Relaxed structures from a DFT study of these cases:
- tetrakis(dimethylamido)hafnium adsorbed on Si0.5Ge0.5(100), with OH on each dimer's Si and H on its Ge, on alternate sides of the row
- the reaction O-H* + Hf(NMe2)4 → O-Hf(NMe2)3* + HNMe2 (Hf(NMe2)4 = tetrakis(dimethylamido)hafnium) on Si0.5Ge0.5(100), with OH on each dimer's Si and H on its Ge, on alternate sides of the row
- the reaction Ge-H* + Hf(NMe2)4 → Ge-Hf(NMe2)3* + HNMe2 (Hf(NMe2)4 = tetrakis(dimethylamido)hafnium) on Si0.5Ge0.5(100), with OH on each dimer's Si and H on its Ge, on alternate sides of the row

They can include metastable forms and reference structures, such as a clean host or a free molecule. Learned potentials proposed many of the starting structures, and made any amorphous part.

A slab (C8Ge28H48HfN4O4Si28), relaxed in r2SCAN+rVV10 with the first 32 atoms held:
121
Lattice="11.0667 0 0 0 11.0667 0 0 0 32.5" pbc="T T F"
H 3.598 0.842 6.015
H 9.121 0.841 6.006
H 4.704 1.916 6.021
H 10.257 1.954 6.036
H 0.807 3.582 6.037
H 6.372 3.599 6.017
H 1.93 4.685 6.029
H 7.483 4.721 6.046
H 9.133 6.326 6.044
H 3.584 6.371 6
H 4.724 7.488 6.036
H 10.237 7.505 6.044
H 0.831 9.102 6.049
H 6.342 9.119 6.042
H 1.928 10.234 6.017
H 7.467 10.225 6.018
Ge 2.767 0 6.959
Ge 8.3 0 6.959
Si 0 2.767 6.959
Ge 5.533 2.767 6.959
Ge 2.767 5.533 6.959
Si 8.3 5.533 6.959
Si 0 8.3 6.959
Si 5.533 8.3 6.959
Si 1.383 1.383 8.343
Ge 6.917 1.383 8.343
Si 4.15 4.15 8.343
Ge 9.683 4.15 8.343
Si 1.383 6.917 8.343
Si 6.917 6.917 8.343
Ge 4.15 9.683 8.343
Ge 9.683 9.683 8.343
Si 2.724 2.813 9.672
Si 0.049 5.52 9.71
Ge 5.53 5.53 9.717
Ge 2.766 8.265 9.742
Si 8.259 8.305 9.685
Si 5.542 11.058 9.723
Ge 0.004 0.033 9.756
Ge 8.328 2.742 9.785
Ge 4.117 1.413 11
Ge 9.655 6.905 10.996
Si 1.385 4.142 11.136
Si 6.915 4.157 11.058
Si 1.407 9.687 11.05
Si 9.72 1.392 11.205
Ge 4.166 6.902 11.234
Ge 6.904 9.661 11.16
Si 8.259 5.533 12.348
Si 2.771 11.056 12.343
Ge 5.53 2.796 12.412
Ge 0.009 8.309 12.375
Si 0.044 2.766 12.535
Ge 8.33 0.002 12.603
Si 5.553 8.285 12.641
Ge 2.758 5.471 12.663
Si 1.463 1.31 13.79
Ge 9.6 4.184 13.783
Si 4.087 9.761 13.812
Ge 6.839 1.425 13.926
Si 6.998 6.817 13.874
Si 9.787 9.642 13.869
Ge 1.292 6.957 13.973
Ge 4.281 4.105 14.066
Ge 8.837 7.806 15.042
Si 5.02 0.414 15.11
Ge 3.274 2.146 15.138
Ge 7.742 3.337 15.121
Si 10.464 5.977 15.075
Ge 2.233 8.928 15.103
Si 0.478 10.649 15.053
Si 5.943 5.319 15.407
H 4.255 7.122 15.426
O 4.79 6.624 16.06
H 8.382 2.742 16.405
H 8.46 8.183 16.483
O 0.033 0.016 16.595
H 2.8 2.414 16.589
O 10.591 5.327 16.602
H 2.672 8.661 16.564
O 5.408 0 16.655
H 2.571 5.7 16.823
H 0.477 0.791 16.95
H 5.392 10.137 16.958
H 6.082 3.042 17.291
H 8.294 4.626 17.317
N 6.217 5.183 17.292
H 10.88 5.921 17.299
H 1.378 6.86 17.396
H 7.969 6.34 17.525
H 4.561 3.895 17.599
C 2.12 6.115 17.726
C 5.639 3.912 17.786
C 7.604 5.338 17.768
H 1.596 5.298 18.245
Hf 5.066 6.912 18.237
H 7.255 10.256 18.161
H 7.766 8.574 18.284
N 5.681 8.866 18.494
N 3.089 6.742 18.584
C 7.059 9.308 18.677
H 5.814 3.828 18.859
H 7.623 5.204 18.852
H 4.949 10.777 19.046
H 3.739 9.498 19.05
C 4.783 9.719 19.279
H 1.739 8.051 19.551
H 7.287 9.458 19.742
C 2.452 7.246 19.786
N 5.53 6.225 20.129
H 3.932 4.866 20.287
H 1.892 6.45 20.297
H 7.278 7.38 20.367
H 4.944 9.581 20.359
H 3.192 7.637 20.485
C 4.802 5.203 20.853
C 6.681 6.64 20.902
H 5.43 4.322 21.067
H 7.344 5.792 21.142
H 4.45 5.577 21.826
H 6.383 7.086 21.864

A slab (C8Ge28H48HfN4O4Si28), relaxed in r2SCAN+rVV10 with the first 32 atoms held:
121
Lattice="11.0667 0 0 0 11.0667 0 0 0 32.5" pbc="T T F"
H 3.598 0.842 6.015
H 9.121 0.841 6.006
H 4.704 1.916 6.021
H 10.257 1.954 6.036
H 0.807 3.582 6.037
H 6.372 3.599 6.017
H 1.93 4.685 6.029
H 7.483 4.721 6.046
H 9.133 6.326 6.044
H 3.584 6.371 6
H 4.724 7.488 6.036
H 10.237 7.505 6.044
H 0.831 9.102 6.049
H 6.342 9.119 6.042
H 1.928 10.234 6.017
H 7.467 10.225 6.018
Ge 2.767 0 6.959
Ge 8.3 0 6.959
Si 0 2.767 6.959
Ge 5.533 2.767 6.959
Ge 2.767 5.533 6.959
Si 8.3 5.533 6.959
Si 0 8.3 6.959
Si 5.533 8.3 6.959
Si 1.383 1.383 8.343
Ge 6.917 1.383 8.343
Si 4.15 4.15 8.343
Ge 9.683 4.15 8.343
Si 1.383 6.917 8.343
Si 6.917 6.917 8.343
Ge 4.15 9.683 8.343
Ge 9.683 9.683 8.343
Si 2.722 2.81 9.678
Si 0.053 5.513 9.703
Ge 5.536 5.528 9.724
Ge 2.753 8.273 9.738
Si 8.258 8.302 9.687
Si 5.543 11.056 9.715
Ge 0.003 0.043 9.762
Ge 8.333 2.739 9.783
Ge 4.116 1.395 10.998
Ge 9.667 6.899 10.984
Si 1.373 4.135 11.142
Si 6.938 4.155 11.065
Si 1.4 9.693 11.059
Si 9.724 1.41 11.22
Ge 4.147 6.904 11.216
Ge 6.901 9.67 11.155
Ge 5.525 2.795 12.392
Si 8.299 5.526 12.356
Ge 11.058 8.314 12.368
Si 2.772 11.05 12.361
Ge 8.339 0.006 12.602
Si 0.039 2.779 12.581
Ge 2.722 5.491 12.647
Si 5.524 8.297 12.606
Si 1.453 1.291 13.813
Si 6.967 6.829 13.788
Si 4.084 9.746 13.832
Ge 6.839 1.428 13.92
Ge 9.667 4.257 13.888
Si 9.761 9.626 13.876
Ge 4.227 4.095 14.013
Ge 1.262 6.976 13.964
Ge 8.742 7.814 15.043
Si 5.028 0.406 15.098
Ge 3.282 2.13 15.138
Ge 7.803 3.304 15.146
Si 6.126 5.078 15.145
Ge 2.246 8.889 15.114
Si 0.479 10.6 15.053
Si 10.491 6.089 15.233
H 3.202 6.118 16.386
H 8.204 8.233 16.427
H 2.007 4.829 16.525
H 2.854 2.383 16.597
H 8.166 2.97 16.606
H 2.618 8.583 16.578
O 5.422 10.923 16.619
O 11.052 11.005 16.59
O 5.989 5.511 16.745
O 10.764 5.761 16.785
H 0.182 3.242 17.027
H 5.271 6.112 16.968
H 0.519 0.593 17.052
C 2.77 5.374 17.085
H 5.941 0.462 17.155
H 3.566 4.659 17.339
H 10.688 8.682 17.745
H 10.112 2.155 17.835
H 9.145 6.962 17.758
C 11.008 2.774 17.985
H 0.776 2.097 18.251
N 2.217 6.01 18.256
H 3.736 7.472 18.319
H 9.13 9.302 18.298
C 9.951 8.623 18.547
N 9.485 7.23 18.68
Hf 0.242 5.726 18.762
N 10.798 3.764 19.016
C 3.251 6.723 18.97
H 4.045 6.049 19.334
H 7.529 7.757 19.321
H 7.984 6.054 19.546
H 10.42 8.952 19.472
C 8.345 7.081 19.599
H 2.839 7.258 19.826
H 9.451 2.551 20.088
C 10.37 3.136 20.248
H 0.061 2.441 20.646
H 8.653 7.292 20.62
H 1.688 4.664 20.667
N 0.412 6.361 20.729
H 10.164 3.885 21.013
H 10.434 8.11 21.26
C 1.354 5.443 21.363
H 2.255 5.965 21.718
C 0.047 7.375 21.684
H 0.93 7.92 22.054
H 0.903 4.933 22.227
H 10.621 6.943 22.571

A slab (C8Ge28H48HfN4O4Si28), relaxed in r2SCAN+rVV10 with the first 32 atoms held:
121
Lattice="11.0667 0 0 0 11.0667 0 0 0 32.5" pbc="T T F"
H 3.598 0.842 6.015
H 9.121 0.841 6.006
H 4.704 1.916 6.021
H 10.257 1.954 6.036
H 0.807 3.582 6.037
H 6.372 3.599 6.017
H 1.93 4.685 6.029
H 7.483 4.721 6.046
H 9.133 6.326 6.044
H 3.584 6.371 6
H 4.724 7.488 6.036
H 10.237 7.505 6.044
H 0.831 9.102 6.049
H 6.342 9.119 6.042
H 1.928 10.234 6.017
H 7.467 10.225 6.018
Ge 2.767 0 6.959
Ge 8.3 0 6.959
Si 0 2.767 6.959
Ge 5.533 2.767 6.959
Ge 2.767 5.533 6.959
Si 8.3 5.533 6.959
Si 0 8.3 6.959
Si 5.533 8.3 6.959
Si 1.383 1.383 8.343
Ge 6.917 1.383 8.343
Si 4.15 4.15 8.343
Ge 9.683 4.15 8.343
Si 1.383 6.917 8.343
Si 6.917 6.917 8.343
Ge 4.15 9.683 8.343
Ge 9.683 9.683 8.343
Si 2.724 2.812 9.675
Si 0.049 5.515 9.705
Ge 5.54 5.52 9.725
Ge 2.757 8.271 9.738
Si 8.259 8.305 9.686
Si 5.545 11.055 9.716
Ge 11.061 0.045 9.758
Ge 8.331 2.742 9.788
Ge 4.12 1.401 10.994
Ge 9.661 6.901 10.988
Si 1.393 9.695 11.042
Si 1.369 4.131 11.137
Si 6.936 4.152 11.081
Si 9.718 1.407 11.226
Ge 4.157 6.899 11.214
Ge 6.907 9.673 11.157
Si 2.749 0 12.334
Ge 5.534 2.774 12.413
Si 8.282 5.546 12.368
Ge -0.001 8.315 12.363
Ge 8.341 0.004 12.623
Si 0.038 2.773 12.58
Ge 2.73 5.479 12.635
Si 5.539 8.293 12.601
Si 1.451 1.292 13.822
Si 6.971 6.848 13.834
Si 4.071 9.754 13.761
Ge 9.656 4.256 13.864
Ge 1.28 6.969 13.947
Si 9.776 9.616 13.88
Ge 6.841 1.414 13.973
Ge 4.226 4.088 14.009
Si 4.995 0.371 15.096
Ge 7.783 3.349 15.137
Ge 8.78 7.813 15.078
Ge 2.272 8.882 15.087
Si 0.494 10.586 15.06
Ge 3.278 2.135 15.151
Si 6.07 5.109 15.175
Si 10.512 6.073 15.189
H 8.343 8.274 16.472
H 2.707 8.581 16.539
H 2.852 2.422 16.608
H 8.181 3.078 16.61
O 5.355 10.825 16.604
O 0.022 10.987 16.605
O 5.705 5.558 16.716
O 10.931 5.733 16.734
H 4.976 9.956 16.77
H 0.67 0.413 17.119
H 5.775 2.258 17.131
H 10.139 2.284 17.323
H 0.592 3.192 17.31
H 10.429 5.101 17.311
H 6.391 5.5 17.422
H 7.819 0.742 17.54
C 10.852 2.816 17.955
C 5.772 2.4 18.223
H 7.311 7.637 18.334
H 5.323 3.376 18.417
H 8.887 6.842 18.359
C 7.727 1.024 18.598
H 5.125 1.621 18.641
H 0.233 2.09 18.653
N 10.203 3.905 18.673
N 7.11 2.326 18.764
C 7.951 6.955 18.91
H 8.736 1.016 19.031
H 0.919 5.015 18.958
H 7.144 0.239 19.098
N 7.309 5.667 19.109
H 5.3 6.332 19.292
Hf 8.248 3.857 19.381
C 0.095 4.587 19.542
C 6.071 5.808 19.871
H 8.169 7.449 19.87
H 5.664 4.828 20.142
H 10.683 5.416 20.073
H 0.519 3.905 20.292
H 6.237 6.365 20.804
N 8.379 3.638 21.396
H 7.777 1.635 21.541
H 8.916 5.662 21.632
C 8.076 2.464 22.185
C 8.757 4.759 22.231
H 8.944 2.14 22.779
H 9.684 4.565 22.79
H 7.254 2.653 22.892
H 7.974 4.995 22.968

A slab (C8Ge28H48HfN4O4Si28), relaxed in r2SCAN+rVV10 with the first 32 atoms held:
121
Lattice="11.0667 0 0 0 11.0667 0 0 0 32.5" pbc="T T F"
H 3.598 0.842 6.015
H 9.121 0.841 6.006
H 4.704 1.916 6.021
H 10.257 1.954 6.036
H 0.807 3.582 6.037
H 6.372 3.599 6.017
H 1.93 4.685 6.029
H 7.483 4.721 6.046
H 9.133 6.326 6.044
H 3.584 6.371 6
H 4.724 7.488 6.036
H 10.237 7.505 6.044
H 0.831 9.102 6.049
H 6.342 9.119 6.042
H 1.928 10.234 6.017
H 7.467 10.225 6.018
Ge 2.767 0 6.959
Ge 8.3 0 6.959
Si 0 2.767 6.959
Ge 5.533 2.767 6.959
Ge 2.767 5.533 6.959
Si 8.3 5.533 6.959
Si 0 8.3 6.959
Si 5.533 8.3 6.959
Si 1.383 1.383 8.343
Ge 6.917 1.383 8.343
Si 4.15 4.15 8.343
Ge 9.683 4.15 8.343
Si 1.383 6.917 8.343
Si 6.917 6.917 8.343
Ge 4.15 9.683 8.343
Ge 9.683 9.683 8.343
Si 2.724 2.81 9.674
Si 0.05 5.515 9.703
Ge 5.532 5.532 9.723
Ge 2.755 8.275 9.741
Si 8.259 8.303 9.687
Si 5.544 11.052 9.714
Ge 0.004 0.038 9.764
Ge 8.333 2.741 9.784
Ge 4.115 1.392 10.99
Ge 9.667 6.903 10.989
Si 1.373 4.137 11.134
Si 6.933 4.16 11.061
Si 1.403 9.692 11.067
Si 9.72 1.4 11.217
Ge 4.152 6.912 11.224
Ge 6.899 9.665 11.157
Ge 5.532 2.782 12.376
Si 8.28 5.544 12.355
Ge 0.001 8.306 12.384
Si 2.772 11.058 12.366
Si 0.041 2.772 12.562
Ge 2.729 5.487 12.639
Si 5.531 8.302 12.627
Ge 8.334 11.063 12.606
Si 1.457 1.309 13.817
Ge 9.644 4.233 13.839
Si 6.964 6.832 13.832
Si 4.086 9.761 13.841
Ge 6.833 1.419 13.92
Si 9.777 9.633 13.885
Ge 4.247 4.097 13.978
Ge 1.285 6.967 13.987
Si 4.996 0.446 15.107
Ge 3.271 2.179 15.132
Ge 7.791 3.303 15.124
Ge 8.77 7.815 15.067
Ge 2.247 8.906 15.126
Si 0.489 10.632 15.066
Si 6.097 5.08 15.18
Si 10.459 6.064 15.161
H 3.468 5.972 16.37
H 8.233 2.928 16.549
H 2.199 4.749 16.491
H 8.386 8.196 16.518
O 0.107 0.113 16.593
H 2.873 2.466 16.593
H 2.646 8.622 16.587
O 5.83 5.526 16.702
O 5.342 11.014 16.66
O 10.569 5.724 16.786
H 0.187 5.1 17.049
C 2.751 5.523 17.059
H 10.665 10.572 17.135
H 5.471 0.66 17.295
H 2.029 6.303 17.344
H 5.39 7.984 17.266
H 7.385 6.928 17.857
H 6.482 9.144 18.03
N 3.412 4.965 18.213
C 5.893 8.24 18.199
H 1.892 3.565 18.649
N 6.742 7.109 18.628
H 8.312 2.824 18.709
Hf 5.389 5.183 18.685
H 6.392 1.332 18.932
H 8.101 4.548 18.949
H 5.15 8.443 18.971
N 6.319 3.431 19.101
C 2.437 4.397 19.122
H 4.772 2.027 19.222
C 7.747 3.565 19.293
H 1.689 5.144 19.433
C 5.834 2.125 19.462
H 8.155 8.335 19.634
C 7.519 7.464 19.823
H 2.92 4.017 20.024
H 8.145 6.625 20.127
H 3.414 7.082 20.078
H 8.043 3.457 20.349
H 5.957 1.915 20.536
N 4.949 5.765 20.643
H 6.829 7.69 20.634
C 3.976 6.782 20.967
H 4.434 7.69 21.4
H 6.34 4.525 21.608
H 3.246 6.421 21.711
C 5.621 5.315 21.839
H 6.167 6.126 22.353
H 4.907 4.91 22.575

A slab (C8Ge28H48HfN4O4Si28), relaxed in r2SCAN+rVV10 with the first 32 atoms held:
121
Lattice="11.0667 0 0 0 11.0667 0 0 0 32.5" pbc="T T F"
H 3.598 0.842 6.015
H 9.121 0.841 6.006
H 4.704 1.916 6.021
H 10.257 1.954 6.036
H 0.807 3.582 6.037
H 6.372 3.599 6.017
H 1.93 4.685 6.029
H 7.483 4.721 6.046
H 9.133 6.326 6.044
H 3.584 6.371 6
H 4.724 7.488 6.036
H 10.237 7.505 6.044
H 0.831 9.102 6.049
H 6.342 9.119 6.042
H 1.928 10.234 6.017
H 7.467 10.225 6.018
Ge 2.767 0 6.959
Ge 8.3 0 6.959
Si 0 2.767 6.959
Ge 5.533 2.767 6.959
Ge 2.767 5.533 6.959
Si 8.3 5.533 6.959
Si 0 8.3 6.959
Si 5.533 8.3 6.959
Si 1.383 1.383 8.343
Ge 6.917 1.383 8.343
Si 4.15 4.15 8.343
Ge 9.683 4.15 8.343
Si 1.383 6.917 8.343
Si 6.917 6.917 8.343
Ge 4.15 9.683 8.343
Ge 9.683 9.683 8.343
Si 2.724 2.81 9.674
Si 0.05 5.517 9.703
Ge 5.532 5.532 9.723
Ge 2.755 8.274 9.741
Si 8.259 8.303 9.687
Si 5.546 11.051 9.714
Ge 0.004 0.038 9.764
Ge 8.331 2.741 9.784
Ge 4.117 1.392 10.988
Ge 9.667 6.905 10.993
Si 1.373 4.138 11.132
Si 6.933 4.16 11.062
Si 1.402 9.691 11.066
Si 9.718 1.399 11.217
Ge 4.152 6.912 11.224
Ge 6.901 9.664 11.159
Ge 5.529 2.783 12.378
Si 8.281 5.543 12.355
Ge 11.064 8.313 12.39
Si 2.776 11.054 12.36
Si 0.04 2.773 12.557
Ge 2.726 5.49 12.639
Si 5.533 8.299 12.627
Ge 8.336 11.062 12.61
Si 1.45 1.298 13.802
Ge 9.646 4.233 13.839
Si 6.965 6.829 13.831
Si 4.087 9.758 13.841
Ge 6.833 1.42 13.92
Si 9.769 9.63 13.9
Ge 4.243 4.1 13.98
Ge 1.282 6.969 13.988
Si 4.996 0.444 15.106
Ge 3.264 2.171 15.118
Ge 7.792 3.302 15.124
Ge 8.765 7.809 15.076
Ge 2.25 8.907 15.127
Si 0.482 10.623 15.071
Si 6.098 5.079 15.181
Si 10.459 6.064 15.164
H 3.479 5.968 16.384
H 8.234 2.922 16.547
H 2.206 4.752 16.528
H 8.377 8.189 16.521
O 0.011 0.007 16.603
H 2.851 2.445 16.584
H 2.655 8.621 16.586
O 5.832 5.526 16.702
O 5.331 11.015 16.661
O 10.583 5.714 16.785
H 0.646 0.543 17.088
H 0.264 5.169 17.05
C 2.767 5.529 17.084
H 5.553 0.657 17.275
H 5.419 7.989 17.268
H 2.053 6.319 17.369
H 7.415 6.925 17.84
H 6.53 9.143 18.019
N 3.433 4.979 18.238
C 5.934 8.244 18.195
N 6.781 7.109 18.618
H 8.329 2.798 18.709
H 1.906 3.596 18.7
Hf 5.418 5.195 18.693
H 8.149 4.531 18.899
H 6.393 1.342 18.978
H 5.202 8.453 18.976
N 6.353 3.445 19.111
C 2.462 4.43 19.161
H 4.791 2.065 19.29
C 7.786 3.565 19.278
C 5.859 2.152 19.505
H 1.719 5.184 19.468
H 8.215 8.332 19.595
C 7.578 7.466 19.801
H 2.948 4.056 20.064
H 8.204 6.625 20.099
H 3.45 7.101 20.097
H 8.096 3.483 20.332
H 6.003 1.959 20.58
H 6.901 7.699 20.621
N 4.986 5.78 20.65
C 4.018 6.8 20.982
H 4.483 7.707 21.409
H 6.382 4.539 21.606
H 3.294 6.443 21.732
C 5.663 5.326 21.843
H 6.21 6.137 22.356
H 4.953 4.919 22.581

A slab (C8Ge28H48HfN4O4Si28), relaxed in r2SCAN+rVV10 with the first 32 atoms held:
121
Lattice="11.0667 0 0 0 11.0667 0 0 0 32.5" pbc="T T F"
H 3.598 0.842 6.015
H 9.121 0.841 6.006
H 4.704 1.916 6.021
H 10.257 1.954 6.036
H 0.807 3.582 6.037
H 6.372 3.599 6.017
H 1.93 4.685 6.029
H 7.483 4.721 6.046
H 9.133 6.326 6.044
H 3.584 6.371 6
H 4.724 7.488 6.036
H 10.237 7.505 6.044
H 0.831 9.102 6.049
H 6.342 9.119 6.042
H 1.928 10.234 6.017
H 7.467 10.225 6.018
Ge 2.767 0 6.959
Ge 8.3 0 6.959
Si 0 2.767 6.959
Ge 5.533 2.767 6.959
Ge 2.767 5.533 6.959
Si 8.3 5.533 6.959
Si 0 8.3 6.959
Si 5.533 8.3 6.959
Si 1.383 1.383 8.343
Ge 6.917 1.383 8.343
Si 4.15 4.15 8.343
Ge 9.683 4.15 8.343
Si 1.383 6.917 8.343
Si 6.917 6.917 8.343
Ge 4.15 9.683 8.343
Ge 9.683 9.683 8.343
Si 2.725 2.805 9.672
Si 0.046 5.52 9.704
Ge 5.543 5.527 9.724
Ge 2.756 8.273 9.738
Si 8.257 8.303 9.69
Si 5.552 11.051 9.716
Ge 11.063 0.047 9.759
Ge 8.326 2.74 9.787
Ge 4.126 1.394 10.988
Ge 9.659 6.903 10.999
Si 1.399 9.701 11.045
Si 1.364 4.129 11.122
Si 6.937 4.157 11.079
Si 9.702 1.392 11.224
Ge 4.175 6.921 11.212
Ge 6.91 9.669 11.17
Si 2.785 11.043 12.339
Ge 5.525 2.786 12.4
Si 8.286 5.535 12.383
Ge 11.039 8.353 12.365
Si 0.025 2.761 12.553
Ge 2.74 5.488 12.586
Si 5.547 8.307 12.638
Ge 8.333 11.06 12.651
Si 1.443 1.278 13.757
Si 4.099 9.772 13.838
Ge 9.655 4.218 13.878
Si 6.987 6.844 13.855
Ge 1.301 6.987 13.87
Ge 6.802 1.408 13.962
Ge 4.211 4.114 13.981
Si 9.766 9.617 13.952
Ge 3.205 2.184 15.09
Ge 7.75 3.32 15.137
Si 10.573 6.048 15.111
Ge 8.813 7.754 15.129
Ge 2.276 8.86 15.085
Si 0.536 10.593 15.056
Si 4.947 0.461 15.163
Si 6.068 5.105 15.166
H 2.678 2.475 16.512
H 2.646 8.512 16.541
H 8.113 3.017 16.631
O 11.027 5.606 16.65
H 8.416 8.064 16.579
O 0.196 11.06 16.619
O 5.204 0.024 16.714
O 5.816 5.573 16.715
H 8.65 0.731 16.751
H 7.736 10.29 16.863
H 0.899 0.495 17.044
H 0.702 6.101 17.011
H 5.936 0.452 17.259
H 5.98 4.89 17.422
C 8.216 0.015 17.453
H 10.9 3.369 17.538
H 3.993 3.96 17.928
H 10.199 1.8 17.96
H 4.703 2.344 17.984
H 9.042 10.62 18.009
N 7.243 0.66 18.333
C 10.495 2.771 18.364
C 4.587 3.274 18.548
H 6.269 9.89 18.731
N 5.883 3.85 18.885
H 10.012 5.441 18.882
N 9.37 3.427 19.001
H 0.243 2.596 19.086
Hf 7.538 2.599 19.081
H 5.119 5.793 19.255
C 6.707 10.737 19.274
H 3.99 3.054 19.447
C 9.727 4.685 19.623
C 5.719 5.016 19.747
H 5.917 0.108 19.888
H 7.485 10.349 19.944
H 6.688 5.457 19.988
H 8.887 5.076 20.205
H 10.571 4.553 20.317
H 5.22 4.751 20.689
H 5.358 2.206 21.091
N 7.461 2.32 21.088
H 9.516 2.407 21.481
C 6.204 2.109 21.776
C 8.577 2.235 22.007
H 6.151 1.109 22.232
H 8.628 1.247 22.488
H 6.059 2.842 22.584
H 8.492 2.98 22.813

A slab (Ge28H24O4Si28), relaxed in r2SCAN+rVV10 with the first 32 atoms held:
84
Lattice="11.0667 0 0 0 11.0667 0 0 0 32.5" pbc="T T F"
H 3.598 0.842 6.015
H 9.121 0.841 6.006
H 4.704 1.916 6.021
H 10.257 1.954 6.036
H 0.807 3.582 6.037
H 6.372 3.599 6.017
H 1.93 4.685 6.029
H 7.483 4.721 6.046
H 9.133 6.326 6.044
H 3.584 6.371 6
H 4.724 7.488 6.036
H 10.237 7.505 6.044
H 0.831 9.102 6.049
H 6.342 9.119 6.042
H 1.928 10.234 6.017
H 7.467 10.225 6.018
Ge 2.767 0 6.959
Ge 8.3 0 6.959
Si 0 2.767 6.959
Ge 5.533 2.767 6.959
Ge 2.767 5.533 6.959
Si 8.3 5.533 6.959
Si 0 8.3 6.959
Si 5.533 8.3 6.959
Si 1.383 1.383 8.343
Ge 6.917 1.383 8.343
Si 4.15 4.15 8.343
Ge 9.683 4.15 8.343
Si 1.383 6.917 8.343
Si 6.917 6.917 8.343
Ge 4.15 9.683 8.343
Ge 9.683 9.683 8.343
Si 2.723 2.808 9.675
Si 0.047 5.516 9.703
Ge 5.537 5.53 9.721
Ge 2.755 8.275 9.741
Si 8.257 8.305 9.688
Si 5.546 11.051 9.714
Ge 0.001 0.042 9.761
Ge 8.333 2.739 9.786
Ge 4.115 1.387 10.989
Ge 9.661 6.903 10.989
Si 1.366 4.132 11.131
Si 6.935 4.158 11.064
Si 1.399 9.697 11.059
Si 9.718 1.398 11.225
Ge 4.165 6.915 11.218
Ge 6.904 9.671 11.165
Ge 5.534 2.774 12.376
Si 8.281 5.54 12.363
Ge 11.053 8.323 12.371
Si 2.771 11.053 12.361
Si 0.036 2.768 12.572
Ge 2.73 5.491 12.612
Si 5.538 8.305 12.632
Ge 8.339 11.065 12.629
Si 1.451 1.291 13.813
Si 6.978 6.837 13.841
Si 4.092 9.769 13.839
Ge 6.833 1.431 13.942
Ge 9.636 4.229 13.856
Ge 1.289 6.978 13.934
Si 9.767 9.611 13.91
Ge 4.223 4.085 13.959
Si 4.994 0.457 15.13
Ge 3.253 2.173 15.14
Si 6.074 5.07 15.139
Si 10.521 6.035 15.143
Ge 8.791 7.782 15.11
Ge 2.257 8.889 15.111
Si 0.483 10.607 15.074
Ge 7.782 3.318 15.169
H 8.372 8.156 16.544
H 2.827 2.503 16.583
H 8.191 2.979 16.609
H 2.649 8.551 16.565
O 11.061 11.038 16.601
O 5.301 0.068 16.713
O 5.763 5.472 16.717
O 10.854 5.492 16.673
H 5.037 6.082 16.872
H 6.131 10.693 16.908
H 0.57 0.566 17.088
H 11.029 6.154 17.346

A slab (Ge28H24O4Si28), relaxed in r2SCAN+rVV10 with the first 32 atoms held:
84
Lattice="11.0667 0 0 0 11.0667 0 0 0 32.5" pbc="T T F"
H 3.598 0.842 6.015
H 9.121 0.841 6.006
H 4.704 1.916 6.021
H 10.257 1.954 6.036
H 0.807 3.582 6.037
H 6.372 3.599 6.017
H 1.93 4.685 6.029
H 7.483 4.721 6.046
H 9.133 6.326 6.044
H 3.584 6.371 6
H 4.724 7.488 6.036
H 10.237 7.505 6.044
H 0.831 9.102 6.049
H 6.342 9.119 6.042
H 1.928 10.234 6.017
H 7.467 10.225 6.018
Ge 2.767 0 6.959
Ge 8.3 0 6.959
Si 0 2.767 6.959
Ge 5.533 2.767 6.959
Ge 2.767 5.533 6.959
Si 8.3 5.533 6.959
Si 0 8.3 6.959
Si 5.533 8.3 6.959
Si 1.383 1.383 8.343
Ge 6.917 1.383 8.343
Si 4.15 4.15 8.343
Ge 9.683 4.15 8.343
Si 1.383 6.917 8.343
Si 6.917 6.917 8.343
Ge 4.15 9.683 8.343
Ge 9.683 9.683 8.343
Si 2.722 2.808 9.675
Si 0.048 5.515 9.702
Ge 5.537 5.531 9.721
Ge 2.756 8.276 9.742
Si 8.256 8.305 9.688
Si 5.544 11.051 9.714
Ge 0.002 0.041 9.761
Ge 8.335 2.738 9.786
Ge 4.113 1.388 10.991
Ge 9.662 6.902 10.987
Si 1.365 4.131 11.132
Si 6.937 4.16 11.062
Si 1.4 9.697 11.062
Si 9.719 1.395 11.225
Ge 4.164 6.916 11.218
Ge 6.902 9.671 11.163
Ge 5.533 2.779 12.371
Si 8.285 5.538 12.362
Ge 11.057 8.317 12.37
Si 2.769 11.055 12.368
Si 0.037 2.765 12.574
Ge 2.728 5.492 12.611
Si 5.536 8.308 12.633
Ge 8.338 11.062 12.625
Si 1.454 1.295 13.825
Si 6.981 6.841 13.834
Si 4.081 9.762 13.845
Ge 6.834 1.435 13.928
Ge 9.644 4.233 13.859
Ge 1.294 6.979 13.939
Si 9.772 9.614 13.903
Ge 4.214 4.079 13.953
Si 5.013 0.434 15.116
Ge 3.266 2.168 15.147
Ge 7.77 3.333 15.149
Si 6.042 5.089 15.118
Ge 8.792 7.784 15.107
Ge 2.253 8.883 15.129
Si 0.49 10.612 15.078
Si 10.52 6.057 15.151
H 8.373 8.147 16.546
O 0.101 0.113 16.59
H 2.84 2.518 16.584
H 8.17 2.987 16.597
O 5.564 5.529 16.644
H 2.65 8.54 16.574
O 5.416 10.939 16.625
O 10.792 5.716 16.75
H 0.391 5.053 16.951
H 6.139 6.134 17.12
H 5.875 0.487 17.203
H 10.726 10.564 17.181
